The (001) surface of Co [Fd-3m] (7.5 Å film) was studied in PBEsol, where its net magnetization equals 1.73 μB per atom.
The (10-10) surface of Co1 Fe1 [R-3m, #166] (film thickness 5.0 Å) was studied in PBE, where its net magnetization equals 2.23 μB per atom.